- orthorhombic HfO$_{2}$ in Pca2$_{1}$, orthorhombic, hafnium-site lanthanum, charge 0, spin 1/2, about C1 symmetry, nucleus: O with 1 O at 2.08 Å and 4 Hf at 2.19 to 2.32 Å, 2.08 Å from the atom with the most spin: DFT-HSE06 (remark: a lower, rearranged state exists; the electron may be partly the host's own) isotropic ¹⁷O hyperfine coupling a -70.9 MHz, axial ¹⁷O hyperfine coupling b (A∥ = a + 2b) -64.7 MHz, quadrupole coupling eQVzz/h of ¹⁷O -6.29 MHz, field-gradient asymmetry η 0.25, net spin on the atom (in its Voronoi cell) 0.393 electrons, net s spin on the atom (in its PAW sphere) 0.011 electrons